According to r²SCAN+rVV10, ZrO$_{2}$:(La,Ta) in the polar Pca2₁ phase, on 3.12% and 3.12% of cation sites respectively (stress-free, single Zr$_{30}$LaTaO$_{64}$ special quasirandom structure, lowest-barrier path found without constraints for polarization reversal in 32 formula units) has a transition-state volume per cation of 34.24 Å³ and a calculated bandgap (at the transition state) of 4.41 eV.

According to r²SCAN+rVV10, polar o-ZrO$_{2}$ with 6.25% of the cations replaced by Ge ((111)-oriented film at 0% epitaxial strain, biaxial, one Zr$_{30}$Ge$_{2}$O$_{64}$ special quasirandom structure, uniform switching in which polar layers become spacers and vice versa) has a transition-state volume per cation of 33.81 Å³ and a calculated bandgap (at the transition state) of 4.56 eV.

According to r²SCAN+rVV10, polar orthorhombic (Pca2_1) Hf$_{0.5}$Zr$_{0.5}$O$_{2}$, La on 3.12% of cation sites, Y on 3.12% of cation sites, compensating O vacancies on 1.56% of O sites (zero external stress, single Hf$_{15}$Zr$_{15}$LaYO$_{63}$ SQS cell, concerted ferroelectric switching by O migration across the cation layers via Pbcm) has a transition-state volume per cation of 33.22 Å³ and a calculated bandgap (at the transition state) of 3.88 eV.

At the r²SCAN+rVV10 level, (Gd, Ge)-codoped ZrO$_{2}$ in the antipolar Pbca structure (12.5% and 6.25% cation substitution, respectively, with compensating vacancies at 3.12% of O sites) (0 GPa, Zr$_{26}$Gd$_{4}$Ge$_{2}$O$_{62}$ quasirandom supercell, single configuration) shows a unit-cell volume per cation site of 34.37 Å³.